Simulation summary

Cm₅Tc₂O₁₂ (C2/m, No. 12) by DFT (r2SCAN) -> electrons per atom (filled shells, O 2p) 4.8, band centre from the valence band top (filled shells, O 2p) -3.59 eV
Zr3Mn4Si4 (Immm) by DFT (r2SCAN) -> nearest neighbours (Mn–Si) 2.41 Å, nearest neighbours (Zr–Si) 2.82 Å
Np₂VCl₈ (C2/m, No. 12) by r2SCAN+U+rVV10 -> mean electron mass 41.00 electron masses
LiInRh₄O₈ (F4̄3m, No. 216) by DFT (r2SCAN) -> field gradient Vzz (Li) 0.00 ×10²¹ V/m², field gradient Vzz (In) 0.00 ×10²¹ V/m², field gradient Vzz (Rh) -2.14 ×10²¹ V/m², field gradient's asymmetry (Rh) 0.00
C₁₀H₂₀Cl₃NbO₂ (P1̄, No. 2) by r2SCAN+rVV10 shifted to the HSE06 gap -> refractive index at 589 nm (at 23° from a) 1.73, refractive index at 589 nm (at 11° from c) 1.79, refractive index at 589 nm (at 28° from b) 1.80
YTiO₃Br (C2/m, No. 12) by DFT (r2SCAN) -> hole mass (at 11° from the normal to the ab plane) 1.8 m_e, hole mass (along b) 1.8 m_e, hole mass (at 11° from a) 3.7 m_e
VRhH (P4/mmm, No. 123) by DFT (r2SCAN) -> reflectance (450 nm) 65 %, reflectance (550 nm) 62 %, reflectance (633 nm) 65 %, reflectance (650 nm) 65 %
Ba₄RhAu₂ (C2/m, No. 12) by DFT (r2SCAN) -> net spin moment (with spin-orbit coupling) 0.35 μB per formula unit